Within PW6B95-D3(BJ)//ωB97X-D3(BJ), an intermediate of the gas-phase protolysis Pt(MeCp)(CH3)3 + HCOOH → Pt(HCOO)(MeCp)(CH3)2 + CH4 (spin singlet, having only the reactant's Pt-C and the product's H-C among the reacting bonds) (remark: not checked against measurements) is found to have a H(298 K) − ΣH(free reactants, 298 K) of 133.0 kJ/mol. The N_Se–Nb_W pair in 2H-tungsten diselenide (2H polytype, at the measured lattice, charge 0, Cs symmetry, local vibrational mode: the 3rd highest of 3) was studied in GGA-PBEsol, where its harmonic vibrational frequency equals 565 1/cm.